Calculated properties

When O3-type NaTiS$_2$ is calculated with DFT-PBE, the mean Fermi velocity is 2.538 10⁵ m/s, the largest spin moment on one atom is 0.614 μB, the Drude plasma energy (mean over directions) is 2.243 eV, the Drude plasma energy (in the basal plane) is 2.677 eV, the Drude plasma energy (along c) is 0.871 eV and the resistivity times mean free path, ρλ (mean over directions) is 28.75 10⁻¹⁶ Ω m².

We ran SCAN on TaIr$_2$Ag [Fm$\bar{3}$m] and found that its mean Fermi velocity is 4.258 10⁵ m/s.

When ZrN [P63/mmc] (+0.75% biaxial strain in the (10-10) plane) is calculated with DFT-PBE (remark: doubtful), the mean Fermi velocity is 4.530 10⁵ m/s.

We ran WC on Sb [Pm-3m] and found that its mean Fermi velocity is 16.18 10⁵ m/s.

When AuInSe$_2$ [P3m1] is calculated with DFT-r2SCAN (remark: doubtful), the mean Fermi velocity is 3.525 10⁵ m/s.

When HfSiGe2 [R3m] is calculated with LDA+SOC, the mean Fermi velocity is 2.064 10⁵ m/s.

When NiAs-type PtBi [P63/mmc] is calculated with SCAN, the mean Fermi velocity is 9.366 10⁵ m/s.

We ran DFT-PBEsol on Pt$_3$Au [Pm$\bar{3}$m] (remark: doubtful) and found that its mean Fermi velocity is 3.662 10⁵ m/s.